{"compound": "AlN(0001) with a 3:4 ratio of adsorbed F to top-layer Al", "system": "surface F atom (bonded to Al; 0.2 Å below the adsorbate-free surface's top heavy atom; one of 3 alike) beside intact adsorbed H2O, areal coverage of 1.00 per square nanometer", "method": "HSE06 ΔSCF on r²SCAN+rVV10 geometries", "remark": "its lab check passed, but had no case like this; the slab has an unscreened polarization field; the slab's own field lowers the top's lines by roughly 0.55 eV against the substrate's; a bond of the surface opens", "EB(F 1s) (adsorbate-free surface E_vac = 0, calibrated to one experimental line) [eV]": 690.79}
{"compound": "amorphous In-Zn oxide (In:Zn = 2:1)", "system": "O atom (of a hydroxyl; neighbours Zn at 2.11 Å (which has 4 O), In at 2.35 Å (6 O), In at 2.44 Å (6 O); H at 0.972 Å; 0.97 Å from the defect) at interstitial H (charge +1; as a hydroxyl; nearest metals Zn at 2.4 Å, In at 2.8 Å, In at 2.8 Å, In at 2.9 Å and In at 3.2 Å), 1 eV broadening, energy scale calibrated to ZnO's measured peak", "method": "r²SCAN with a full core hole", "remark": "not checked against measurements; a learned potential made the glass", "X-ray absorption cross-section σ at O K-edge peak 1 of 3 [Mb]": 1.62, "maximum cross-section σ_max of O K-edge absorption peak 2 of 3 [Mb]": 0.75, "photoabsorption cross-section σ at the 3rd of 3 O K-edge peaks [Mb]": 0.68}
{"compound": "Ge-O acid hydrolysis of Ge(OH)₃-OH by H₃O⁺(aq)", "system": "explicit solvation by 3 further H2O, 1 mol dm⁻³ etchant, by an associative mechanism", "method": "ωB97M-V/C-PCM//B3LYP-D4", "remark": "this method missed its lab check; the change with temperature is unreliable; probably too high, as the hydronium must stay beside the bond", "base-10 logarithm of the per-bond Eyring rate in s⁻¹ at 80 °C and an etchant concentration of 1 mol L⁻¹": 4.3, "base-10 logarithm of the per-bond Eyring rate in s⁻¹ at 160 °C and an etchant concentration of 1 mol L⁻¹": 4.0}
{"compound": "ordered Hf₀.₅Zr₀.₅O₂", "space_group": "Pc, #7", "system": "Sc_Hf-W_Hf pair, polar orthorhombic phase, Hf and Zr in alternate (001) planes, charge 0, spin 1/2, about C1 symmetry, nucleus: Sc with 7 O at 2.06 to 2.49 Å, part of the defect, 3.57 Å from the atom with the most spin", "method": "DD-PBE0 on HSE06 geometries", "remark": "not checked against measurements", "CQ(⁴⁵Sc) [MHz]": -15.5}
{"compound": "W(CO)₆ on fluorinated TiO₂(101) (anatase) carrying 5.2 terminal F and 5.2 bridging F per square nanometre", "system": "adsorbed without dissociation, 0.86/nm²", "method": "r²SCAN+rVV10", "remark": "not checked against measurements; the gap nearly closes, so it's sensitive to the cell and method", "adsorption energy (negative if bound) [eV]": -0.52}
{"compound": "the gas-phase protolysis SiH2Cl2 + CH3SH → SiH2ClSCH3 + HCl", "method": "r²SCAN-D4//ωB97X-D3(BJ)", "ΔH_rxn at 298 K [kJ/mol]": 30.4}
{"compound": "α-aluminum(III) oxide", "system": "Feᵢ center, M_tot = 1 μ_B at q = -1, M_tot = 2 μ_B at q = -2", "method": "HISS", "remark": "one charge is never the lowest (negative U); the spin is unsure; a lower electronic state was found; one vibration describes it poorly; such values missed their lab check", "SHR in charge state -1, from the geometry of charge state -2": 37, "effective phonon energy at charge -1, -1/-2 configuration coordinate [meV]": 41, "effective phonon energy at charge -2, -1/-2 configuration coordinate [meV]": 44}
{"compound": "amorphous phase of In-Ga-Zn-O with 1:3:2 cation stoichiometry", "system": "O atom (bonded to 1 In, 1 Ga and 1 Zn; 3.87 Å from the defect) at an O vacancy (charge 0; the missing O was bonded to 2 Ga and 2 Zn; nearest metals Zn at 1.5 Å, Ga at 1.5 Å, Zn at 2.3 Å, Ga at 2.3 Å and Ga at 3.5 Å)", "method": "r²SCAN", "remark": "not checked against measurements; a learned potential made the glass; with the core hole its sign may differ", "initial-state chemical shift of the O 1s binding energy from its mean in the defect-free film [eV]": -0.14, "initial-state O 1s core-level binding energy shift relative to the same atom in the defect-free structure [eV]": -0.06}
{"compound": "interstitial O at the coincidence interface of C54 TiSi2(001) with N-terminated TiN(111)", "system": "one solute atom per 1.38 nm², matched at 7:19 surface cells, rotated by 4.2°, TiN strained by -3.1% and -3.6%, with a the shortest axis and c the longest", "method": "r²SCAN", "remark": "not checked against measurements; an idealized interface, with no sites tried inside the TiN; may depend strongly on the coverage; the fracture surfaces are metastable; the host has moments that may be an artifact; the conductor would break within itself first", "free-surface segregation energy (interstitial, bulk TiSi₂ reference, solute on the TiSi₂ fracture face, negative = binding) [eV]": -4.22}
{"compound": "a-InZnO (In:Zn = 1:2)", "system": "O atom (bonded to 3 In; to 2 In and 2 Zn without the defect; 2.24 Å from the defect) at interstitial H (charge +1; as a hydroxyl; nearest metals In at 2.5 Å, In at 2.5 Å, In at 2.6 Å, In at 2.7 Å and In at 3.5 Å)", "method": "r²SCAN", "remark": "such values missed their lab check; a learned potential made the glass; includes a lasting rearrangement of the glass", "¹⁷O C_Q [MHz]": 5.06, "electric-field-gradient (EFG) asymmetry η": 0.79}
{"compound": "CH₂ adsorbed on the Al-terminated Al₃Ti(110) surface pre-covered by 12.1 C nm⁻²", "system": "surface cell area 1.4 nm²", "method": "rev-vdW-DF2", "remark": "the surface itself rearranges; the layer rearranges into a lower form than its reference; an adsorbed state may be short-lived; the search may have missed a lower arrangement of the layer; may include a further rebuilding of the surface", "adsorbate-induced work function change [eV]": -0.04, "harmonic ν_max of the adsorbate [cm-1]": 2997}
{"compound": "Ag substituting for one Ti atom at a depth of 1.1 Å in Si/Ti-terminated Ti₅Si₃(0001)", "method": "r²SCAN+rVV10 on rescaled rev-vdW-DF2 geometries", "remark": "the same calculation in rev-vdW-DF2 missed its lab check on pure metals; the slab may have a lower magnetic state", "energy to replace one titanium atom with silver using the elemental solids as reservoirs [eV]": 2.38, "E_seg (vs. equivalent site 3.8 Å deep, negative when this site is preferred) [eV]": 0.04}
{"compound": "low-density amorphous structure of InGaZnO₄ at 5.24 grams per cubic centimetre", "system": "O atom (neighbours Ga at 1.96 Å (which has 5 O), In at 2.08 Å (5 O), In at 2.14 Å (4 O); 3.33 Å from the defect) at an O vacancy holding one H (charge 0; as H on metal; the missing O was bonded to 2 In and 1 Ga; nearest metals Ga at 2.0 Å, In at 2.3 Å, In at 2.9 Å, Ga at 3.0 Å and In at 3.5 Å)", "method": "r²SCAN", "remark": "not checked against measurements; a learned potential made the glass; it may ionize in a larger cell; this form is never the stable one in HSE06", "¹⁷O isotropic hyperfine coupling constant [MHz]": -49.6, "principal ¹⁷O hyperfine coupling constant of smallest magnitude [MHz]": -38.0, "principal ¹⁷O hyperfine coupling constant of intermediate magnitude [MHz]": -38.5, "¹⁷O hyperfine principal value (largest in magnitude) [MHz]": -72.1}
{"compound": "Al1 N1 Ti2", "space_group": "P6₃/mmc, #194", "system": "interstitial Be (Beᵢ) diffusion", "method": "optB86b-vdW on r²SCAN geometries", "remark": "not checked against measurements", "migration barrier within the (001) plane [eV]": 0.86, "upper limit on the migration energy for diffusion in all three dimensions [eV]": 4.41, "solution energy at the highest saddle point, relative to bulk Be [eV]": 1.95}
{"compound": "the reaction Mo((CH3)3CN)2(N(CH3)2)2* → Mo((CH3)3CN)2(N(CH3)2)* + N(CH3)2* on Mo(321) precovered with 3.0 N(CH3)2 per nm²", "system": "1.67 nm² cell", "method": "r²SCAN+rVV10//rev-vdW-DF2", "remark": "the same calculation in rev-vdW-DF2 missed its lab check on clean surfaces' barriers; it binds differently on the clean surface", "difference in gas-referenced transition-state energy between the covered and clean surfaces (covered − clean) [eV]": 5.06}
{"compound": "aqueous scission of the Si-Si bond in SiHF-Si by HF together with H₃O⁺ on the edge of a 10-atom silicon cage terminated with H, a cluster model of Si (100)", "system": "1 M pre-complexed etchant, +3 explicit H2O, associative route", "method": "ωB97M-V/SMD//B3LYP-D4", "remark": "this method missed its lab check; in ωB97M-V/SMD it lies below a neighboring minimum, so is no barrier from that side", "Gibbs free energy difference ΔG at 25 °C of transition state 1 (Si-F formation accompanied by H transfer) with respect to the sum of the isolated reactants [kJ/mol]": 42.4}
{"compound": "aqueous-phase reaction between HF and Si(OH)(GeH₃)₂(SiH₃) forming SiF(OH)(GeH₃)(SiH₃) and GeH₄", "system": "purely implicit solvation in pure water, undissociated molecules at 1 M", "method": "r²SCAN-D4/SMD//B3LYP-D4", "remark": "checked against only a few measurements; the continuum hydrates HF too weakly", "ΔG at 25 °C [kJ/mol]": -115.0}
{"compound": "product complex of the gas-phase ligand exchange Rh(hfac)(CO)2 + SiH3N(CH3)2 → Rh(N(CH3)2)(CO)2 + SiH3OC(CF3)(CHC(CF3)(O))", "system": "singlet; hfac: hexafluoroacetylacetonate", "method": "r²SCAN-D4//ωB97X-D3(BJ)", "remark": "not checked against measurements", "H − H(separated reactants) at 298 K [kJ/mol]": -23.5}
{"compound": "germanium-I", "system": "In_Ge-S_Ge pair, at the measured lattice, charge 0, spin 1/2, about C3v symmetry, nucleus: Ge with 4 Ge at 2.45 to 2.46 Å, 2.45 Å from the atom with the most spin, mean of 6 alike", "method": "r²SCAN on HSE06 geometries", "remark": "the cell is far too small for this state; sensitive to the k-mesh", "∫(ρ↑ − ρ↓) dV over the atom's Voronoi cell [electrons]": 0.014}
{"compound": "a-InZnO (In:Zn = 1:1)", "system": "In atom (neighbours O at 2.07, 2.11, 2.17 and 2.22 Å; H at 1.88 Å; nearest metal Zn at 3.01 Å; 1.88 Å from the defect) at interstitial H (charge -1; as H on metal; nearest metals In at 1.9 Å, Zn at 2.0 Å, In at 2.2 Å, In at 3.0 Å and In at 3.4 Å)", "method": "LAK ΔSCF on r²SCAN geometries", "remark": "not checked against measurements; a learned potential made the glass; usually not the lowest form at this charge; includes a lasting rearrangement of the glass; without the cell's charged background, about 0.2 eV higher per unit of positive charge", "In 3d XPS binding energy shift vs. the mean over In atoms in the defect-free film [eV]": -0.01}
{"compound": "a-GaZnO (Ga:Zn = 1:1)", "system": "Ga atom (neighbours O at 1.83, 1.88 and 1.90 Å; H at 1.56 Å; nearest metal Zn at 3.03 Å; 1.56 Å from the defect) at interstitial H (charge -1; as H on metal; nearest metals Ga at 1.6 Å, Zn at 2.1 Å, Ga at 2.9 Å, Zn at 3.0 Å and Zn at 3.3 Å)", "method": "HSE06 on r²SCAN geometries", "remark": "such values missed their lab check; a learned potential made the glass; usually not the lowest form at this charge", "⁷¹Ga quadrupole coupling constant (C_Q) [MHz]": -21.2, "electric-field-gradient (EFG) asymmetry η": 0.40}
{"compound": "BSG dielectric containing four boron atoms per 15 silicon atoms (represented by Si₃₀B₈O₇₂)", "system": "reaction Si-O + HCl → Si-Cl + H-O of one molecule with one Si-O bond, attack at Si in 4-fold O coordination, leaving O attached to 1 B and 1 Si with a bond angle of 136°, at one 1.62 Å bond selected for a low-energy TS", "method": "transition-state theory on r²SCAN+rVV10", "remark": "not checked against measurements; the glass is a bond-switching model; may be several orders of magnitude too high; rough, as the saddle's unstable mode wasn't resolved; no tunnelling or back reaction", "log10 of the rate constant in s⁻¹ from the pre-reaction complex at 25 °C": -8.0, "log10 of the number of reactions per bond per second at 25 °C when equilibrated with the gas at 1 bar": -9.7}
{"compound": "a-InZnO (In:Zn = 5:1)", "system": "O atom (neighbours Zn at 2.06 Å (which has 5 O), In at 2.07 Å (5 O), In at 2.13 Å (5 O), In at 2.52 Å (4 O); 3.06 Å from the defect) at an O vacancy holding one H (charge -1; as H on metal; the missing O was bonded to 4 In; nearest metals In at 1.9 Å, In at 2.0 Å, In at 2.3 Å, In at 2.9 Å and Zn at 3.7 Å)", "method": "HSE06 on r²SCAN geometries", "remark": "such values missed their lab check; a learned potential made the glass; it may ionize in a larger cell; metals trap two of the electrons, and in HSE06 such forms are almost never as stable as charge +1", "¹⁷O C_Q [MHz]": -3.97, "electric-field-gradient (EFG) asymmetry η": 0.64}
{"compound": "gas-phase ligand exchange between Ta(CH₃)₃Cl₂ and Ga(CH₃)₃ to form Ta(CH₃)₄Cl and Ga(CH₃)₂Cl", "method": "CCSD(T)//ωB97X-D3(BJ)", "remark": "not checked against measurements", "ΔH_rxn at 298 K [kJ/mol]": 49.6}